Computed values

compound  case  functional  lattice constant a [Å]  lattice constant b [Å]  mean distance to the nearest neighbour [Å]  height between the outermost atoms [Å]  shortest distance from S to its first shell of neighbours [Å]  longest distance from S to its first shell of neighbours [Å]
In6Se5S  sheet  DFT (r2SCAN)  4.010  20.83  2.621  5.378  2.538  2.550